First-principles data

## a-InGaZnO₄ cooled at a rate of 270 × 10¹² K/s, O atom (bonded to 2 Ga and 1 Zn; 3.28 Å from the defect) at interstitial H (charge +1; as a hydroxyl; nearest metals Ga at 2.3 Å, Zn at 2.5 Å, Zn at 2.7 Å, In at 2.8 Å and In at 3.5 Å)
DFT (r2SCAN) results
remark: not checked against measurements; a learned potential made the glass; includes a lasting rearrangement of the glass; without the cell's charged background, about 0.2 eV higher per unit of positive charge; with the core hole its sign may differ
initial-state O 1s core-level shift (CLS) from the mean O binding energy in the defect-free film: 0.04 eV
initial-state O 1s core-level shift (CLS) from the same atom's binding energy in the pristine structure: -0.18 eV